First-principles data

Task: estimate the r²SCAN result for InRh₆Sc₅ (space group Cmmm) (remark: metallic, and in good metals electrons carry most of the heat).
Answer: bulk over shear modulus 2.30, longitudinal sound speed 5.52 km/s, transverse sound speed 2.89 km/s, mean sound speed 3.24 km/s, Debye temperature 379 K and minimum lattice thermal conductivity 0.97 W/(m K)

Task: estimate the r²SCAN result for Ti₂SrO₅ (space group Cmcm).
Answer: bulk over shear modulus 2.67, longitudinal sound speed 7.04 km/s, transverse sound speed 3.52 km/s, mean sound speed 3.95 km/s, Debye temperature 511 K and minimum lattice thermal conductivity 1.5 W/(m K)

Task: estimate the r2SCAN+rVV10 result for N₄H₁₈Te₂O₁₀F₆S₂ (space group P1).
Answer: bulk over shear modulus 2.47, longitudinal sound speed 3.84 km/s, transverse sound speed 1.97 km/s, mean sound speed 2.20 km/s, Debye temperature 307 K and minimum lattice thermal conductivity 0.95 W/(m K)

Q: What does r²SCAN give for Pt₄Pd₇Ni (space group P3̄m1) (remark: metallic, and in good metals electrons carry most of the heat)?
A: The bulk over shear modulus is 3.34, the longitudinal sound speed is 4.45 km/s, the transverse sound speed is 2.06 km/s, the mean sound speed is 2.32 km/s, the Debye temperature is 281 K and the minimum lattice thermal conductivity is 0.79 W/(m K).

Q: What does r²SCAN give for Rh₇Sb (space group Fm3̄m) (remark: metallic, and in good metals electrons carry most of the heat)?
A: The bulk over shear modulus is 2.02, the longitudinal sound speed is 5.88 km/s, the transverse sound speed is 3.21 km/s, the mean sound speed is 3.58 km/s, the Debye temperature is 438 K and the minimum lattice thermal conductivity is 1.2 W/(m K).

Q: What does r²SCAN give for NiCoSrP₂ (space group I4̄m2) (remark: metallic, and in good metals electrons carry most of the heat)?
A: The bulk over shear modulus is 1.67, the longitudinal sound speed is 5.44 km/s, the transverse sound speed is 3.14 km/s, the mean sound speed is 3.49 km/s, the Debye temperature is 406 K and the minimum lattice thermal conductivity is 1.0 W/(m K).

Task: estimate the r²SCAN result for AgCuRh₂Sc₄ (space group R3̄m) (remark: metallic, and in good metals electrons carry most of the heat).
Answer: bulk over shear modulus 3.17, longitudinal sound speed 5.04 km/s, transverse sound speed 2.38 km/s, mean sound speed 2.67 km/s, Debye temperature 307 K and minimum lattice thermal conductivity 0.81 W/(m K)

Q: What does r2SCAN+rVV10 give for Y5Te3 (space group P63/mcm) (remark: metallic, and in good metals electrons carry most of the heat)?
A: The bulk over shear modulus is 2.23, the longitudinal sound speed is 4.16 km/s, the transverse sound speed is 2.21 km/s, the mean sound speed is 2.47 km/s, the Debye temperature is 245 K and the minimum lattice thermal conductivity is 0.53 W/(m K).

Q: What does r²SCAN give for HfNb2Al4 (space group I4/mmm) (remark: metallic, and in good metals electrons carry most of the heat)?
A: The bulk over shear modulus is 1.50, the longitudinal sound speed is 6.39 km/s, the transverse sound speed is 3.79 km/s, the mean sound speed is 4.20 km/s, the Debye temperature is 482 K and the minimum lattice thermal conductivity is 1.2 W/(m K).

Task: estimate the r²SCAN result for In₃MnMg₂S₈ (space group C2/m).
Answer: bulk over shear modulus 2.72, longitudinal sound speed 5.25 km/s, transverse sound speed 2.61 km/s, mean sound speed 2.93 km/s, Debye temperature 312 K and minimum lattice thermal conductivity 0.75 W/(m K)

Q: What does r²SCAN give for Ga₄La₉ (space group I4/m) (remark: metallic, and in good metals electrons carry most of the heat)?
A: The bulk over shear modulus is 2.60, the longitudinal sound speed is 3.09 km/s, the transverse sound speed is 1.56 km/s, the mean sound speed is 1.75 km/s, the Debye temperature is 166 K and the minimum lattice thermal conductivity is 0.35 W/(m K).

Task: estimate the r²SCAN result for Al₂PdLa (space group Cmcm) (remark: metallic, and in good metals electrons carry most of the heat).
Answer: bulk over shear modulus 2.12, longitudinal sound speed 4.76 km/s, transverse sound speed 2.56 km/s, mean sound speed 2.86 km/s, Debye temperature 306 K and minimum lattice thermal conductivity 0.71 W/(m K)

Q: What does r²SCAN give for Ag₂Eu (space group Imma) (remark: metallic, and in good metals electrons carry most of the heat)?
A: The bulk over shear modulus is 2.68, the longitudinal sound speed is 3.06 km/s, the transverse sound speed is 1.53 km/s, the mean sound speed is 1.71 km/s, the Debye temperature is 176 K and the minimum lattice thermal conductivity is 0.41 W/(m K).

Q: What does r²SCAN give for IrRhPdS₄ (space group Imma) (remark: metallic, and in good metals electrons carry most of the heat)?
A: The bulk over shear modulus is 5.94, the longitudinal sound speed is 4.68 km/s, the transverse sound speed is 1.73 km/s, the mean sound speed is 1.97 km/s, the Debye temperature is 226 K and the minimum lattice thermal conductivity is 0.67 W/(m K).

Task: estimate the r²SCAN result for NaMg₃H₂As₃O₁₂ (space group C2/c).
Answer: bulk over shear modulus 1.96, longitudinal sound speed 6.67 km/s, transverse sound speed 3.68 km/s, mean sound speed 4.10 km/s, Debye temperature 549 K and minimum lattice thermal conductivity 1.6 W/(m K)

Task: estimate the r²SCAN result for Fe₃TiSi₂ (space group P3̄m1).
Answer: bulk over shear modulus 1.53, longitudinal sound speed 8.36 km/s, transverse sound speed 4.94 km/s, mean sound speed 5.47 km/s, Debye temperature 736 K and minimum lattice thermal conductivity 2.1 W/(m K)

Task: estimate the r²SCAN result for Ba₁₄LiNa₁₄N₆ (space group Fm3̄m) (remark: metallic, and in good metals electrons carry most of the heat).
Answer: bulk over shear modulus 1.80, longitudinal sound speed 2.18 km/s, transverse sound speed 1.23 km/s, mean sound speed 1.37 km/s, Debye temperature 118 K and minimum lattice thermal conductivity 0.22 W/(m K)

Q: What does r²SCAN give for Hf2TiSi2 (space group P4/mbm) (remark: metallic, and in good metals electrons carry most of the heat)?
A: The bulk over shear modulus is 1.41, the longitudinal sound speed is 5.75 km/s, the transverse sound speed is 3.47 km/s, the mean sound speed is 3.84 km/s, the Debye temperature is 443 K and the minimum lattice thermal conductivity is 1.1 W/(m K).

Q: What does r2SCAN+rVV10 give for LaSr₃Ba₂Te₆ (space group C2/m) (remark: metallic, and in good metals electrons carry most of the heat)?
A: The bulk over shear modulus is 1.72, the longitudinal sound speed is 3.61 km/s, the transverse sound speed is 2.06 km/s, the mean sound speed is 2.29 km/s, the Debye temperature is 203 K and the minimum lattice thermal conductivity is 0.38 W/(m K).

Task: estimate the r²SCAN result for GaRhZr (space group P6̄2m) (remark: metallic, and in good metals electrons carry most of the heat).
Answer: bulk over shear modulus 3.39, longitudinal sound speed 5.08 km/s, transverse sound speed 2.34 km/s, mean sound speed 2.63 km/s, Debye temperature 306 K and minimum lattice thermal conductivity 0.82 W/(m K)

Q: What does r2SCAN+U give for BiFeO3 (space group R3m)?
A: The bulk over shear modulus is 3.07, the longitudinal sound speed is 4.30 km/s, the transverse sound speed is 2.05 km/s, the mean sound speed is 2.30 km/s, the Debye temperature is 292 K and the minimum lattice thermal conductivity is 0.85 W/(m K).

Task: estimate the r2SCAN+rVV10 result for InCa₃As₃ (space group Pnma).
Answer: bulk over shear modulus 1.59, longitudinal sound speed 4.64 km/s, transverse sound speed 2.71 km/s, mean sound speed 3.01 km/s, Debye temperature 304 K and minimum lattice thermal conductivity 0.65 W/(m K)

Q: What does r2SCAN+U give for CaLa2CoO6 (space group P-1)?
A: The bulk over shear modulus is 2.70, the longitudinal sound speed is 5.83 km/s, the transverse sound speed is 2.90 km/s, the mean sound speed is 3.26 km/s, the Debye temperature is 414 K and the minimum lattice thermal conductivity is 1.2 W/(m K).

Q: What does r²SCAN give for C15 NbCo2 (space group Fd-3m) (remark: metallic, and in good metals electrons carry most of the heat)?
A: The bulk over shear modulus is 2.40, the longitudinal sound speed is 6.04 km/s, the transverse sound speed is 3.13 km/s, the mean sound speed is 3.50 km/s, the Debye temperature is 443 K and the minimum lattice thermal conductivity is 1.2 W/(m K).
In experiments on it, the Debye temperature is 495 K (MgCu2 type, calorimetric, extrapolated to 0 K).